Computed values

monolayer AlTe isostructural with GaSe, on a monolayer of polar In2S3 isostructural with α-In2Se3, 1×1 on 1×1 supercell, polar layer strained to match, its dipole pointing toward the GaSe-type AlTe on its fourfold side
functional: rev-vdW-DF2 with spin-orbit coupling
remark: not checked against measurements
valence band offset (GaSe-type AlTe's edge minus the polar layer's): 0.199 eV
valence band edge of GaSe-type AlTe relative to the vacuum below the polar layer: -6.969 eV
conduction band offset (GaSe-type AlTe's edge minus the polar layer's): 0.970 eV
conduction band edge of GaSe-type AlTe relative to the vacuum below the polar layer: -5.253 eV